r2SCAN ΔSCF on r2SCAN+rVV10 geometries predicts that an O atom (bonded to C, and to Si of the surface) of intact adsorbed acetic acid on dried amorphous SiO2, with strained, exposed Si and 1.4 free OH per nm² (coverage 0.69 per nm²) (remark: not checked against measurements; one small patch, and a learned potential made the glass; the surface is metastable, as it has a lower form; at best metastable, as a reacted form is lower) has an O 1s core-level shift (CLS) from the line of O bound to C in gas-phase AcOH of 1.88 eV, an initial-state component of the O 1s binding energy shift with respect to O bound to C in gaseous AcOH of 2.96 eV and an O 1s final-state shift (screening part only) vs. C-bonded O in AcOH(g) of -1.08 eV.